DFT results

crystal	space group	system	theory	remark	energy barrier to diffusion parallel to the (100) plane uncorrected for zero-point vibrations [eV]	Em in the (100) plane (incl. ZPE) [eV]
IrSi	Pnma	migration of the I interstitial, at rest I takes a site of Si and pushes that atom out	r²SCAN	not checked against measurements; the lowest interstitial has a host atom off its site, which may take a high barrier to reach; the small cell strains the interstitial, raising its energy; the small cell strains the saddle, raising its energy; a lower path may have been missed; reaching this path from the most stable site may cost more	3.03	3.02